DFT results

We ran ωB97M-V/C-PCM//B3LYP-D4 on Ge–Ge bond cleavage by water in the Ge cluster model Ge(OH)<sub>2</sub>F-GeH<sub>3</sub> in the aqueous phase (associative pathway in pure water, 3 extra explicit H2O) (remark: this method missed its lab check; in ωB97M-V/SMD it lies below a neighboring minimum, so is no barrier from that side) and found that its free energy of the H-transfer transition state TS3 relative to the isolated reactants at 25 °C is 162.8 kJ/mol.
We ran r2SCAN molecular dynamics on the recoil ejection of H from the surface of hydroxylated MgO(111), with 13.1 bridging OH per nm² (single trajectory, topmost H bonded to 1 surface O atom and given 5.644 eV of kinetic energy along the outward normal, 0.91 nm² supercell, T = 0 K) and found that its potential energy gained by the system at time 1.81 fs is 2.68 eV, its potential energy gained by the system at time 4.72 fs is 4.63 eV, its potential energy gained by the system at time 9.66 fs is 5.17 eV and its potential energy gained by the system at time 16.9 fs is 5.37 eV.
We ran rev-vdW-DF2 on the band of the B-O stretch of O bonded to B and Si (mixed with the B-O stretch of O bonded to B and Hf; one mode per cell) at the reacting site after the step B-O-H* + HfCl4 → B-O-HfCl3* + HCl (earlier: BCl3 binds at O-H and loses Cl as HCl, then H2O replaces the grafted group's Cl with OH, releasing HCl (twice)) on Q³ α-cristobalite SiO<sub>2</sub>(101) surface (4.9 SiOH nm⁻²) (supercell cross-section 1.6 nm²) (remark: such values missed their lab check in r2SCAN+rVV10; the product may have lower forms) and found that its ω<sub>harm</sub> is 1428 cm⁻¹.
We ran PBEsol on HSE06 geometries on the Ga–H complex (Ga<sub>Hf</sub>–H<sub>i</sub>) in HfZrO<sub>4</sub> (Pc) (ferroelectric orthorhombic phase with alternating (001) planes of Hf and Zr, q = -1, S = 1/2, near-C1 symmetry) (remark: this charge is never the stable one) and found that its summed spin population Σρ(Ga) is 0.28 electrons, its summed spin population Σρ(H) is 0.20 electrons, its summed spin population Σρ(Hf) is 0.03 electrons, its summed spin population Σρ(O) is 0.40 electrons and its summed spin population Σρ(Zr) is 0.07 electrons.